Computed values

O-site N complexed with added H near the boundary between amorphous Al2O3 and the (001) face of bixbyite In2O3 (2.5 Å past interface 1 into the bixbyite In2O3) was studied in DFT-r2SCAN (remark: one site in one model; a metastable level in HSE06; the passivant doesn't stay bonded at the defect; the same calculation in HSE06 missed its lab check), where its E(+4/+3) − EV in bixbyite In2O3 equals 0.58 eV and its E(+3/+2) − EV in bixbyite In2O3 equals 0.73 eV.